When the initial uptake of tricarbonyl(trimethylenemethane)ruthenium after the inhibitor 1-hexyne (100 Pa; a layer with a one-molecule gap in each cell wherever it stays) on bare TiN(100) surface versus an amorphous SiO$_{2}$ surface with 4.1 OH per nm² (precursor pressure of 10 Pa) is calculated with transition-state theory on optB88-vdW//r2SCAN+rVV10 (no better than guessing on published processes) (remark: r2SCAN+rVV10 missed its lab check on sticking probabilities; first steps on ideal surfaces, not a film's selectivity; one patch of a glass that a learned potential made; the limits are for a further step that takes 1 s or no time; the reference surface relaxed to a lower form; the slab has a lower form; this approach missed its lab check on selectivity; uptake on TiN(100) is rough), the lower limit of log10 of the uptake rate on TiN(100) over that on SiO$_{2}$ at 150 °C is -10.9, the lower limit of log10 of the uptake rate on TiN(100) over that on SiO$_{2}$ at 250 °C is -11.3, the lower limit of log10 of the uptake rate on TiN(100) over that on SiO$_{2}$ at 350 °C is -11.4, the upper bound on log10(r_TiN(100)/r_SiO$_{2}$) at 150 °C is 2.0, the upper bound on log10(r_TiN(100)/r_SiO$_{2}$) at 250 °C is 4.0 and the upper bound on log10(r_TiN(100)/r_SiO$_{2}$) at 350 °C is 5.7.